Computed values

dissociation of adsorbed SiH<sub>3</sub>CH<sub>3</sub> into adsorbed SiH<sub>2</sub>CH<sub>3</sub> and adsorbed H on the Si-terminated (021) surface of C49-TiSi<sub>2</sub> (indexed with a < c < b) | harmonic transition-state theory on RPBE//rev-vdW-DF2 (remark: DFT didn't follow the whole path) | log10 of the backward rate constant in s⁻¹ (300 °C, per site at unit coverages): 2.6 | log10 of the reaction probability per collision from the gas (300 °C): -7.9
the reaction Al(N(CH3)2)* + H* → Al* + HN(CH3)2* on Al-terminated Al3Ta(110) | harmonic transition-state theory on rev-vdW-DF2 (remark: this method missed its lab check on barriers) | log10 of the backward rate constant in s⁻¹ (300 °C, per site at unit coverages): 3.2
loss of one F atom from adsorbed Zn(C<sub>2</sub>H<sub>5</sub>)F to the W(110) surface, leaving Zn(C<sub>2</sub>H<sub>5</sub>)* and F* | harmonic transition-state theory on optB88-vdW//rev-vdW-DF2 (remark: the same calculation in rev-vdW-DF2 missed its lab check on barriers; no saddle, as the path falls straight to the products) | log10 of the backward rate constant in s⁻¹ (300 °C, per site at unit coverages): 10.9 | log10 of the reaction probability per collision from the gas (300 °C): 0.0
elementary step *H<sub>2</sub> → 2 *H on Rh(111) in the presence of 2.5 adsorbed EtCp per nm², 1.57 nm² cell | harmonic transition-state theory on RPBE//rev-vdW-DF2 | log10 of the backward rate constant in s⁻¹ (300 °C, per site at unit coverages): 7.1 | log10 of the reaction probability per collision from the gas (300 °C, if the layer doesn't block it): -4.3
cleavage of iodine from surface-bound SiCl<sub>2</sub>I<sub>2</sub>, with SiCl<sub>2</sub>I and I both staying adsorbed, on tetragonal WSi<sub>2</sub>(112) terminated by silicon | harmonic transition-state theory on optB88-vdW//rev-vdW-DF2 (remark: the same calculation in rev-vdW-DF2 missed its lab check on barriers) | log10 of the backward rate constant in s⁻¹ (300 °C, per site at unit coverages): 6.3 | log10 of the reaction probability per collision from the gas (300 °C): 0.0
reaction Mo((CH3)3CN)2Cl2* + AlH3* → Mo((CH3)3CN)2Cl* + AlH3Cl* on Mo(110) | harmonic transition-state theory on r²SCAN+rVV10//rev-vdW-DF2 (remark: the same calculation in rev-vdW-DF2 missed its lab check on barriers; a bond is so stretched that an adsorbate may be little more than its pieces; a lower path, on which other bonds change too, may exist; a lower minimum than the products' lies just after the saddle; the barrier may be far too high, as the path may not begin at the reactant's lowest pose) | log10 of the backward rate constant in s⁻¹ (300 °C, per site at unit coverages): 7.5
the reaction Mo(NH2)I4* → Mo(NH2)I3* + I* on Mo/N-terminated β-Mo2N(001) | harmonic transition-state theory on r²SCAN+rVV10//rev-vdW-DF2 (remark: the same calculation in rev-vdW-DF2 missed its lab check on barriers; the program warned about an electronic state; close to its periodic image, so may depend on the cell's size; may include the slab's own magnetism; no saddle, as the path falls straight to the products) | log10 of the backward rate constant in s⁻¹ (300 °C, per site at unit coverages): 0.3
MoO<sub>2</sub>Br* → MoO<sub>2</sub>* + Br* on the Si-terminated (10-11) surface of hexagonal MoSi<sub>2</sub> | harmonic transition-state theory on RPBE//rev-vdW-DF2 (remark: the surface itself rearranges) | log10 of the backward rate constant in s⁻¹ (300 °C, per site at unit coverages): 7.9
elementary step NH<sub>3</sub>(ads) + O(ads) → NH<sub>2</sub>(ads) + OH(ads) on the Si-terminated (10-12) surface of NbSi<sub>2</sub> | harmonic transition-state theory on optB88-vdW//rev-vdW-DF2 (remark: the same calculation in rev-vdW-DF2 missed its lab check on barriers; the barrier may be too low, as DFT didn't follow the whole path) | log10 of the backward rate constant in s⁻¹ (300 °C, per site at unit coverages): 6.2
elementary step Al(CH<sub>3</sub>)<sub>2</sub>Cl* + CuI* → Al(CH<sub>3</sub>)<sub>2</sub>ClI* + Cu* on Al-terminated θ-CuAl<sub>2</sub>(001) | harmonic transition-state theory on optB88-vdW//rev-vdW-DF2 (remark: the same calculation in rev-vdW-DF2 missed its lab check on barriers; the surface itself rearranges; only an estimate, as no saddle converged) | log10 of the backward rate constant in s⁻¹ (300 °C, per site at unit coverages): 8.2
reaction Al(C2H5)2(Cp)* → Al(C2H5)(Cp)* + C2H5* on Al-terminated γ-TiAl(110) | harmonic transition-state theory on r²SCAN+rVV10//rev-vdW-DF2 (remark: the same calculation in rev-vdW-DF2 missed its lab check on barriers; no saddle was found on the path; the slab's lower magnetic state isn't used) | log10 of the backward rate constant in s⁻¹ (300 °C, per site at unit coverages): 10.5 | log10 of the reaction probability per collision from the gas (300 °C): 0.0
conversion of adsorbed HCOOH and adsorbed fluorine into adsorbed HCOO and adsorbed HF on Ir(111) | harmonic transition-state theory on rev-vdW-DF2 (remark: this method missed its lab check on barriers) | log10 of the backward rate constant in s⁻¹ (300 °C, per site at unit coverages): 7.2
Al(CH<sub>3</sub>)<sub>2</sub>Cl* + IrF<sub>6</sub>* → Al(CH<sub>3</sub>)<sub>2</sub>ClF* + IrF<sub>5</sub>* on IrAl(110) (Al/Ir termination) | harmonic transition-state theory on r²SCAN+rVV10//rev-vdW-DF2 (remark: the same calculation in rev-vdW-DF2 missed its lab check on barriers; further bonds break past the saddle) | log10 of the backward rate constant in s⁻¹ (300 °C, per site at unit coverages): -10.4
Al(CH<sub>2</sub>CHCH<sub>2</sub>)(CH<sub>3</sub>)<sub>2</sub>(ads) → Al(CH<sub>2</sub>CHCH<sub>2</sub>)(CH<sub>3</sub>)(ads) + CH<sub>3</sub>(ads) on mixed-terminated (Al/Co) CoAl(110) | harmonic transition-state theory on rev-vdW-DF2 (remark: this method missed its lab check on barriers; the path may not begin at the reactant's pose) | log10 of the backward rate constant in s⁻¹ (300 °C, per site at unit coverages): 5.3 | log10 of the reaction probability per collision from the gas (300 °C): 0.0
reaction Ni(iPr-dad)2* + O* → Ni(CH3CH(CH3)NCHCHNC(CH3)CH3)(iPr-dad)* + OH* on Ni(111), iPr-dad: 1,4-diisopropyl-1,4-diazabutadiene | harmonic transition-state theory on RPBE//rev-vdW-DF2 | log10 of the backward rate constant in s⁻¹ (300 °C, per site at unit coverages): -3.4
reaction Ru(EtCp)(dmpd)* + O* → Ru(CH3C(CH)CHC(CH2)CH3)(EtCp)* + OH* on Ru(0001), dmpd: 2,4-dimethylpentadienyl | harmonic transition-state theory on r²SCAN+rVV10//rev-vdW-DF2 (remark: the same calculation in rev-vdW-DF2 missed its lab check on barriers) | log10 of the backward rate constant in s⁻¹ (300 °C, per site at unit coverages): -16.7